DFT-r2SCAN predicts that tetragonal Ir1 Pd1 (space group P4/mmm) has a ρλ product along [001] of 4.840 10⁻¹⁶ Ω m².
LDA (VWN) predicts that tetragonal Ir1 Pt1 (space group P4/mmm) has a ρλ product along [001] of 3.564 10⁻¹⁶ Ω m².